DFT results

CS2 [Pnma] / rVV10 / average electron effective mass 1.31 m0
rhombohedral aluminium carbide, +1.12% shear deformation between [0001] and [11-20] / r2SCAN+rVV10 (remark: doubtful) / average electron effective mass 0.35 m0
Ba2SnTe3 [C2/c], -0.75% biaxial strain in the (001) plane / AM05 / average electron effective mass 0.28 m0
trigonal ZnLiNaO2 [P3m1], uniaxially strained by -1.2% along [0001] / vdW-DF / average electron effective mass 0.28 m0
triclinic C10H20MgO12 [P-1] / optB88-vdW / average electron effective mass 2.08 m0
α-cristobalite GeO2 [P41212] / GGA-PBEsol / average electron effective mass 0.45 m0
Y2S2Te [P-3m1] / LDA / average electron effective mass 0.59 m0
triclinic C32H34N2O2S2 [P-1], P = 1.5 GPa / rVV10 (remark: doubtful: the cell isn't fully relaxed) / average electron effective mass 2.11 m0
BaCaAl4Se4Te4 [C222], +1.5% uniaxial strain along [010], other dimensions held / r²SCAN / average electron effective mass 0.46 m0
monoclinic C10H8N2S2 [P21/c], P = 2 GPa / r2SCAN+D3(BJ)-ATM / average electron effective mass 1.25 m0
monoclinic Tl2ScYS4 [P2/m] / LDA (VWN) / average electron effective mass 0.80 m0
triclinic C6H2B2Cl2Se4 [P-1] / LDA / average electron effective mass 1.37 m0
rhombohedral BiInRbH [R3m] / HSE / average electron effective mass 0.03 m0
rhombohedral SrTiF6 (strontium fluorotitanate) [R-3m] / LDA / average electron effective mass 4.23 m0
monoclinic Yb2CN2Cl2 [C2/m] / optB86b-vdW+U+SOC / average electron effective mass 1.01 m0
Ag2InBr5 [Cmcm] / r²SCAN / average electron effective mass 0.38 m0